According to r²SCAN, a Zn atom (bonded to 4 O; 2.98 Å from the defect) at an O vacancy holding one H (charge +1; as H on metal; the missing O was bonded to 1 Ga and 2 Zn; nearest metals Ga at 1.9 Å, Zn at 2.1 Å, Zn at 2.2 Å, Zn at 3.0 Å and Ga at 3.0 Å) in low-density a-InGaZnO4 model with ρ = 5.24 g·cm⁻³ (remark: such values missed their lab check; a learned potential made the glass; includes a lasting rearrangement of the glass) has a nuclear quadrupole coupling constant C_Q of ⁶⁷Zn of -14.2 MHz and an EFG asymmetry parameter η of 0.83.